First-principles data

Within HSE06, a (111)-cut slab of SrTl<sub>3</sub> intermetallic (approx. thickness 8 Å, La instead of the outermost Sr) is found to have a work function of 3.43 eV.
The (11-20) surface of trigonal RuRh<sub>3</sub>Co<sub>2</sub> intermetallic in P3m1 (thickness t = 5.3 Å) was studied in HISS (remark: doubtful), where its work function equals 4.28 eV.
The (11-20) surface of hexagonal YZrCu<sub>2</sub>Ga<sub>2</sub> intermetallic in P-6m2 (thickness t = 4.2 Å) was studied in optB88-vdW, where its work function equals 3.91 eV.
The (10-10) surface of trigonal Rh<sub>2</sub>Pd<sub>7</sub> intermetallic in P-31m (thickness t = 8.2 Å) was studied in PBEsol, where its work function equals 4.84 eV.